hexagonal tantalum(III) nitride in P-6m2, randomly located tantalum vacancy defects (V_Ta), 5.9 defects per 100 lattice sites, i.e. 12% of the Ta sublattice
functional: LDA on PBEsol geometries
DOS at E_F: 0.21 states/(eV atom)

tetragonal moly disilicide in I4/mmm, random substitution of silicon by phosphorus, 5.8 defects per 100 lattice sites, i.e. 9% of the Si sublattice
functional: LDA on PBEsol geometries
DOS at E_F: 0.18 states/(eV atom)

orthorhombic Ru2 Si1 in Pnma, unsupported (001) film with a thickness of 0.99 nm, made, 16 atomic layers thick, Si surface and Ru subsurface layers on each side, 0.24 Å apart before relaxation
functional: r2SCAN meta-GGA
DOS at E_F: 0.711 states/(eV atom)

Ru in P63/mmc, free-standing 0.64 nm thick (0001) film, 3 atomic layers
functional: PBEsol + non-self-consistent spin-orbit coupling on rescaled r2SCAN geometries
DOS at E_F: 0.938 states/(eV atom)

cubic metallic silver in Fm-3m, unsupported (100) film with a thickness of 0.41 nm, made, 2 monolayers
functional: r2SCAN meta-GGA
DOS at E_F: 0.309 states/(eV atom)

Cu in Fm-3m, randomly placed interstitial B atoms, 2.9 per 100 lattice sites
functional: r2SCAN on PBEsol geometries
DOS at E_F: 0.28 states/(eV atom)

cubic nickel disilicide in Fm-3m, random substitution of silicon by carbon, 5.8 defects per 100 lattice sites, i.e. 9% of the Si sublattice
functional: LDA on PBEsol geometries
remark: many defects may have changed form on relaxing
DOS at E_F: 0.28 states/(eV atom)

tetragonal tungsten silicide in I4/mmm, randomly distributed H interstitials, N_defects/N_sites = 12.2/100
functional: LDA on PBEsol geometries
DOS at E_F: 0.22 states/(eV atom)